## tetragonal In₄P₂SbAs (#115), superlattice with 1/1 periodicity
DFT (PBE) results
remark: doubtful
Hill-averaged shear modulus G_H: 22.11 GPa
Young's modulus E in the Hill approximation: 57.72 GPa
C11: 76.55 GPa
C12: 33.69 GPa
C13: 37.79 GPa
C33: 72.50 GPa

## Cu2ScGaO4 (P-6m2), 2 + 2 superlattice
SevenNet-l3i5 (machine-learned potential) results
Hill-averaged shear modulus G_H: 46.76 GPa
Young's modulus E in the Hill approximation: 126.6 GPa
isotropic Poisson ratio (VRH): 0.354
isotropic aggregate V_P: 6.297 km/s
aggregate shear-wave velocity V_S: 2.997 km/s
Debye temperature from elastic wave velocities: 436.1 K

## monoclinic Hf₂ZrCBN (#7), superlattice with 2/2 periodicity
PET-OMat-S (machine-learned potential) results
Hill-averaged shear modulus G_H: 147.8 GPa
Young's modulus E in the Hill approximation: 359.1 GPa

## tetragonal Co₄Mn₂TiSb (#129), superlattice with 2/2 periodicity
PET-OMat-S (machine-learned potential) results
Hill-averaged shear modulus G_H: 80.99 GPa
Young's modulus E in the Hill approximation: 206.2 GPa
isotropic Poisson ratio (VRH): 0.273
isotropic aggregate V_P: 5.618 km/s
aggregate shear-wave velocity V_S: 3.140 km/s
Debye temperature from elastic wave velocities: 442.4 K

## hexagonal PdPtBiSn (#187), superlattice with 2/2 periodicity
PET-OMAD-S (machine-learned potential) results
Hill-averaged shear modulus G_H: 31.86 GPa
Young's modulus E in the Hill approximation: 87.34 GPa
C11: 141.7 GPa
C12: 99.46 GPa
C13: 88.51 GPa
C33: 180.7 GPa

## TaTiNb2Re4 (P21/m), 2 + 2 superlattice
MACE-MPA-0 (machine-learned potential) results
Hill-averaged shear modulus G_H: 114.3 GPa
Young's modulus E in the Hill approximation: 304.4 GPa
isotropic Poisson ratio (VRH): 0.332
isotropic aggregate V_P: 5.494 km/s
aggregate shear-wave velocity V_S: 2.758 km/s
Debye temperature from elastic wave velocities: 365.4 K

## trigonal Zn₄SeSTe₂ (#156), superlattice with 1/1 periodicity
Stillinger-Weber (force field) results
Hill-averaged shear modulus G_H: 34.70 GPa
Young's modulus E in the Hill approximation: 91.85 GPa
C11: 152.8 GPa
C12: 75.32 GPa
C13: 53.53 GPa
C33: 121.0 GPa

## trigonal Y₂Nb₂N₄SeS (#156), superlattice with 2/2 periodicity
PET-MAD-S 1.6 (machine-learned potential) results
Hill-averaged shear modulus G_H: 51.49 GPa
Young's modulus E in the Hill approximation: 139.0 GPa

## triclinic Ga₂Al₂Se₃S₃ (#1), superlattice with 1/1 periodicity
PET-OMat-S (machine-learned potential) results
Hill-averaged shear modulus G_H: 21.45 GPa
Young's modulus E in the Hill approximation: 51.53 GPa
max. Γ phonon freq. (computed cell): 464.0 cm-1
isotropic Poisson ratio (VRH): 0.202
isotropic aggregate V_P: 4.008 km/s
aggregate shear-wave velocity V_S: 2.450 km/s

## orthorhombic Cs₄LiAgBi₂ (#38), superlattice with 2/2 periodicity
PET-MAD-S 1.6 (machine-learned potential) results
Hill-averaged shear modulus G_H: 5.61 GPa
Young's modulus E in the Hill approximation: 14.54 GPa
isotropic Poisson ratio (VRH): 0.296
isotropic aggregate V_P: 1.976 km/s
aggregate shear-wave velocity V_S: 1.064 km/s
Debye temperature from elastic wave velocities: 99.73 K

## orthorhombic CrFeTe₂ (#51), superlattice with 1/1 periodicity
SevenNet-l3i5 (machine-learned potential) results
remark: not the ground state
Hill-averaged shear modulus G_H: 33.84 GPa
Young's modulus E in the Hill approximation: 82.97 GPa
isotropic Poisson ratio (VRH): 0.226
isotropic aggregate V_P: 3.594 km/s
aggregate shear-wave velocity V_S: 2.138 km/s
Debye temperature from elastic wave velocities: 258.1 K

## hexagonal NiPd (#187), superlattice with 1/1 periodicity
PET-OMat-S (machine-learned potential) results
Hill-averaged shear modulus G_H: 55.27 GPa
Young's modulus E in the Hill approximation: 150.3 GPa
max. Γ phonon freq. (computed cell): 245.1 cm-1
isotropic Poisson ratio (VRH): 0.360
isotropic aggregate V_P: 4.953 km/s
aggregate shear-wave velocity V_S: 2.317 km/s

## orthorhombic Ni₂PtSi (#25)
PET-OMat-S (machine-learned potential) results
Hill-averaged shear modulus G_H: 35.94 GPa
Young's modulus E in the Hill approximation: 102.0 GPa
max. Γ phonon freq. (computed cell): 307.2 cm-1
isotropic Poisson ratio (VRH): 0.419
isotropic aggregate V_P: 4.719 km/s
aggregate shear-wave velocity V_S: 1.762 km/s

## trigonal Li₂TaNbN₂Cl₂ (#156), superlattice with 2/2 periodicity
PET-MAD-S 1.6 (machine-learned potential) results
Hill-averaged shear modulus G_H: 33.99 GPa
Young's modulus E in the Hill approximation: 87.56 GPa

## trigonal MoWN₂ (#156), superlattice with 2/2 periodicity
PET-OMat-S (machine-learned potential) results
Hill-averaged shear modulus G_H: 205.5 GPa
Young's modulus E in the Hill approximation: 519.7 GPa
max. Γ phonon freq. (computed cell): 621.0 cm-1
isotropic Poisson ratio (VRH): 0.265
isotropic aggregate V_P: 7.157 km/s
aggregate shear-wave velocity V_S: 4.048 km/s

## orthorhombic In₃PAs₂ (#44)
DFT (PBEsol) results
remark: doubtful
Hill-averaged shear modulus G_H: 27.22 GPa
Young's modulus E in the Hill approximation: 70.79 GPa
isotropic Poisson ratio (VRH): 0.300
Vickers hardness predicted by an empirical model: 4.110 GPa
isotropic aggregate V_P: 4.229 km/s
aggregate shear-wave velocity V_S: 2.259 km/s

## tetragonal In₂PSb (#115)
PET-MAD-S 1.6 (machine-learned potential) results
Hill-averaged shear modulus G_H: 24.34 GPa
Young's modulus E in the Hill approximation: 63.22 GPa
C11: 90.16 GPa
C12: 24.91 GPa
C13: 41.60 GPa
C33: 74.62 GPa

## tetragonal Mo₆IrPt (#115), superlattice with 2/2 periodicity
PET-MAD-S 1.6 (machine-learned potential) results
Hill-averaged shear modulus G_H: 77.66 GPa
Young's modulus E in the Hill approximation: 207.8 GPa
isotropic Poisson ratio (VRH): 0.338
isotropic aggregate V_P: 4.945 km/s
aggregate shear-wave velocity V_S: 2.446 km/s
Debye temperature from elastic wave velocities: 328.6 K

## tetragonal Hf₄CN (#119)
PET-OMAD-S (machine-learned potential) results
Hill-averaged shear modulus G_H: 89.44 GPa
Young's modulus E in the Hill approximation: 226.8 GPa
C11: 335.5 GPa
C12: 97.00 GPa
C13: 90.19 GPa
C33: 254.7 GPa

## MoGeSi (Cmcm)
PET-OMat-S (machine-learned potential) results
Hill-averaged shear modulus G_H: 140.2 GPa
Young's modulus E in the Hill approximation: 332.5 GPa
max. Γ phonon freq. (computed cell): 344.4 cm-1
isotropic Poisson ratio (VRH): 0.185
isotropic aggregate V_P: 6.941 km/s
aggregate shear-wave velocity V_S: 4.314 km/s

## trigonal InGaSb₂ (#156), superlattice with 1/1 periodicity
PET-OMat-S (machine-learned potential) results
Hill-averaged shear modulus G_H: 20.87 GPa
Young's modulus E in the Hill approximation: 53.10 GPa
max. Γ phonon freq. (computed cell): 188.9 cm-1

## tetragonal CoNiAg₂Cu₄ (#129), superlattice with 2/2 periodicity
SevenNet-0 (machine-learned potential) results
Hill-averaged shear modulus G_H: 26.96 GPa
Young's modulus E in the Hill approximation: 75.41 GPa

## NaAgIn2Se4 (Pc), 2 + 2 superlattice
PET-OMat-S+D3(BJ) (machine-learned potential) results
Hill-averaged shear modulus G_H: 8.18 GPa
Young's modulus E in the Hill approximation: 22.93 GPa
isotropic Poisson ratio (VRH): 0.402
isotropic aggregate V_P: 3.202 km/s
aggregate shear-wave velocity V_S: 1.297 km/s
Debye temperature from elastic wave velocities: 142.5 K

## monoclinic Pd₂NiPtGe₄ (#6), superlattice with 1/1 periodicity
MACE-MPA-0 (machine-learned potential) results
Hill-averaged shear modulus G_H: 44.23 GPa
Young's modulus E in the Hill approximation: 118.5 GPa
max. Γ phonon freq. (computed cell): 231.8 cm-1
isotropic Poisson ratio (VRH): 0.340
isotropic aggregate V_P: 4.300 km/s
aggregate shear-wave velocity V_S: 2.118 km/s

## orthorhombic In₄Ga₂Sb₃As₃ (#31), superlattice with 2/2 periodicity
PET-OMat-S (machine-learned potential) results
Hill-averaged shear modulus G_H: 23.95 GPa
Young's modulus E in the Hill approximation: 60.87 GPa
isotropic Poisson ratio (VRH): 0.271
Vickers hardness predicted by an empirical model: 3.616 GPa
isotropic aggregate V_P: 3.780 km/s
aggregate shear-wave velocity V_S: 2.118 km/s

## trigonal In₆AsPSb₄ (#156), superlattice with 1/1 periodicity
PET-OMAD-S (machine-learned potential) results
Hill-averaged shear modulus G_H: 21.41 GPa
Young's modulus E in the Hill approximation: 55.56 GPa
C11: 77.93 GPa
C12: 30.60 GPa
C13: 27.39 GPa
C33: 85.05 GPa

## hexagonal NbCrAlC (#186)
PET-OMat-S (machine-learned potential) results
Hill-averaged shear modulus G_H: 105.9 GPa
Young's modulus E in the Hill approximation: 258.6 GPa
C11: 288.6 GPa
C12: 80.53 GPa
C13: 99.69 GPa
C33: 255.0 GPa

## trigonal Ge₂S₃Se (#156)
PET-MAD-S 1.6+D3(BJ) (machine-learned potential) results
Hill-averaged shear modulus G_H: 21.64 GPa
Young's modulus E in the Hill approximation: 55.22 GPa
C11: 137.0 GPa
C12: 55.56 GPa
C13: 10.96 GPa
C33: 36.37 GPa

## NaLiTa2O6 (R3)
MACE-MPA-0+D3(BJ) (machine-learned potential) results
Hill-averaged shear modulus G_H: 79.08 GPa
Young's modulus E in the Hill approximation: 195.8 GPa
C11: 229.9 GPa
C12: 56.83 GPa
C13: 80.00 GPa
C33: 227.2 GPa

## tetragonal MnFeCo₂Ni₂ (#99), superlattice with 1/1 periodicity
MEAM (force field) results
Hill-averaged shear modulus G_H: 69.25 GPa
Young's modulus E in the Hill approximation: 184.8 GPa
isotropic Poisson ratio (VRH): 0.334
isotropic aggregate V_P: 5.742 km/s
aggregate shear-wave velocity V_S: 2.866 km/s
Debye temperature from elastic wave velocities: 425.8 K

## Ta2TiWC2N2 (P3m1), 1 + 1 superlattice
PET-OMat-S (machine-learned potential) results
Hill-averaged shear modulus G_H: 154.4 GPa
Young's modulus E in the Hill approximation: 393.3 GPa
C11: 460.6 GPa
C12: 131.7 GPa
C13: 226.7 GPa
C33: 562.3 GPa

## tetragonal NbW₂CrAs₂ (#99)
PET-OMat-S (machine-learned potential) results
Hill-averaged shear modulus G_H: 100.9 GPa
Young's modulus E in the Hill approximation: 249.2 GPa
C11: 314.3 GPa
C12: 142.8 GPa
C13: 67.53 GPa
C33: 251.6 GPa